Simulation summary

Formula	Symmetry	Functional	Result
TlPd2Gd2	P4/mbm	r2SCAN meta-GGA	bulk modulus 87 GPa
Ta4C2PO2	P63/mmc	r²SCAN+rVV10	average volume per atom 12.5 Å^3/atom
NaMnTe2	Pc	r2SCAN meta-GGA	average volume per atom 30.9 Å^3/atom
PbCs2F6	P-3m1	r2SCAN meta-GGA	magnetic moment 0.00 μ_B/atom
IrMgB	P6222	GGA-PBEsol	ρ_calc 10.05 g/cm^3; D(EF) 0.27 per eV per atom
CaH2B2O5	Pmn21	r²SCAN+rVV10	ρ_calc 2.88 g/cm^3; decomposition energy (negative if stable) 94 meV per atom; E_coh 5.69 eV atom⁻¹
Os2SbS3	C2/m	r2SCAN meta-GGA	average volume per atom 17.4 Å^3/atom
BeHPO4·2H2O	P1	r²SCAN+rVV10	average volume per atom 8.1 Å^3/atom